DFT results

When Nb2ReZn (P4/mmm) is calculated with HSEsol, the V/N is 15.8 Å³/atom.

When Pt$_2$CoAl$_3$ (P4/mmm) is calculated with PET-OMAD-S (machine-learned potential) (remark: without LO-TO splitting), the top zone-centre optical mode is 345 cm⁻¹.